Simulation summary

Formula	Space group	System	Method	Remark	²⁷Al isotropic hyperfine coupling constant [MHz]	²⁷Al anisotropic hyperfine constant b (A∥ = a + 2b) [MHz]
AlN	-	Co_{Al}, charge 0, spin 2, about Cs symmetry, nucleus: Al with 4 N at 1.88 to 1.90 Å, 3.09 Å from the atom with the most spin	r²SCAN on HSE06 geometries	the isotropic part lacks core polarization	1.59	0.79
α-Al2O3	R-3c	(C_{Al} + C_{Al}) complex, charge +3, spin 1/2, about C1 symmetry, nucleus: Al with 6 O at 1.81 to 2.19 Å, 1.9 Å from the atom with the most spin	DD-PBE0 on HSE06 geometries	the isotropic part lacks core polarization	-18.5	1.15